Computed values

With HLE17, we obtain for the (100) surface of Mo3CrC4 (space group Imm2) (7.1 Å film) a workfunction of 4.68 eV.
Calculations on the (010) surface plane of Zr2Ru3PdSi3 (space group #38) (21.7 Å thick) with HSE06 yield a workfunction of 3.73 eV.
Calculations on the (100) surface plane of Y3AsS2 (space group #71) (5.9 Å thick) with PBEsol yield a workfunction of 2.96 eV.
Calculations on the (100) surface plane of BaAu3Ge (space group #107) (7.1 Å thick) with AM05 yield a workfunction of 3.21 eV.
With N12, we obtain for the (110) surface plane of Sr3MgIn2 (space group #123) (5.7 Å thick) a workfunction of 2.42 eV.
With LDA, we obtain for the (10-10) surface of BaPd2Au (space group R-3m) (8.0 Å film) a workfunction of 4.02 eV.
With PBEsol, we obtain for the (0001) surface plane of Fe3Ni (space group #166) (4.8 Å thick) a workfunction of 4.28 eV.
Calculations on the (11-20) surface of CoOsF6 (space group R-3) (7.8 Å film) with PBEsol yield a workfunction of 6.68 eV.
Calculations on the (010) surface plane of MnFe2Ga (space group #71) (4.0 Å thick) with HSE06 yield a workfunction of 4.26 eV.
Calculations on the (010) surface of V11Cr (space group Cmmm) (6.3 Å film) with SOGGA yield a workfunction of 4.87 eV.
With HSE06, we obtain for the (010) surface plane of NiCu5Al6 (space group #65) (18.5 Å thick) (remark: doubtful: the k-mesh, or the interpolation on it, may be too coarse) a workfunction of 4.65 eV.
Calculations on the (100) surface plane of FeCoPd2 (space group #139) (3.7 Å thick) with HSE06 (remark: doubtful: the cells may be in different spin or electronic states, so their differences needn't come from the stated change) yield a workfunction of 4.69 eV.
Calculations on a thin film exposing the (100) face of Mg3Si2 (≈8 Å thick, Mg → Li substitution at the outermost Mg sites) with TM yield a workfunction of 3.63 eV.
Calculations on the (010) surface plane of ordered Rb0.5K0.5N2 (space group #12) (6.7 Å thick) with LDA yield a workfunction of 1.68 eV.
With GAM, we obtain for the (100) surface plane of ruthenium diboride (space group #59) (10.0 Å thick) a workfunction of 4.87 eV.
Calculations on the (100) surface plane of CuAl11 (space group #12) (21.7 Å thick) with r²SCAN yield a workfunction of 4.08 eV.
Calculations on the (100) surface plane of ZrRuPdGa (space group #119) (8.4 Å thick) with v2-sregTM yield a workfunction of 4.07 eV.
Calculations on the (001) surface plane of Nb2WMo8 (space group #12) (20.4 Å thick) with r²SCAN+rVV10 yield a workfunction of 3.79 eV.
With PBEsol, we obtain for the (100) surface plane of AuCd-type NbPt (9.2 Å thick) a workfunction of 4.81 eV.
With r²SCAN, we obtain for the (11-20) surface of RuRhCoAl (space group P3m1) (5.4 Å film) a workfunction of 4.32 eV.
With r²SCAN+rVV10, we obtain for the (311) surface plane of nickel disilicide (space group #225) (4.9 Å thick) a workfunction of 4.93 eV. When NiSi2 (Fm-3m) is measured, the work function is 5.03 eV.
With HISS+SOC, we obtain for the (110) surface plane of CaMgAu2 (space group #123) (7.2 Å thick) a workfunction of 3.27 eV.
Calculations on the (100) surface plane of Fe2PdNi (space group #139) (7.2 Å thick) with PBEsol yield a workfunction of 4.67 eV.
Calculations on the (010) surface of Ta3Pd (space group Cmmm) (11.0 Å film) with PBEsol yield a workfunction of 4.62 eV.
Calculations on the (11-20) surface plane of TiTa2NbMo4 (space group #166) (9.0 Å thick) with r²SCAN+SOC yield a workfunction of 4.60 eV.
With r²SCAN, we obtain for the (10-11) surface plane of Sn4Bi2P (space group #166) (3.7 Å thick) a workfunction of 4.28 eV.
Calculations on a thin film exposing the (110) face of MnFe3PtPd (~8 Å thick, indexed on the ordered crystal's axes, outermost Mn replaced by Ni) with HSE12 yield a workfunction of 4.57 eV.
With optB88-vdW, we obtain for a thin film exposing the (110) face of ScAuAg (slab thickness of about 7 Å) a workfunction of 4.34 eV.
Calculations on a (110) film of PdAl (about 10 Å thick) with BLYP yield a workfunction of 3.98 eV.
With PBEsol, we obtain for the (110) surface plane of Ag2In3Bi (space group #42) (7.4 Å thick) a workfunction of 3.96 eV.
Calculations on the (11-20) surface plane of Co4Pt2Cu (space group #166) (6.5 Å thick) with r²SCAN yield a workfunction of 4.68 eV.
With PBEsol, we obtain for the (11-20) surface plane of YScPd2Ga2 (space group #164) (6.6 Å thick) a workfunction of 4.04 eV.